{"compound": "amorphous InGaZnO4 (cooled at 3 K/ps)", "system": "Zn atom (neighbours O at 1.90, 1.95, 2.03 and 2.05 Å; nearest metal In at 2.97 Å; 2.39 Å from the defect) at interstitial H (charge +1; as a hydroxyl; nearest metals Zn at 2.4 Å, Zn at 2.4 Å, In at 2.5 Å, Ga at 2.6 Å and Ga at 2.9 Å)", "method": "r2SCAN ΔSCF", "remark": "not checked against measurements; a learned potential made the glass; includes a lasting rearrangement of the glass; without the cell's charged background, about 0.2 eV higher per unit of positive charge", "core-electron binding energy shift ΔCEBE of Zn 2p from the Zn mean in the defect-free film [eV]": 0.02}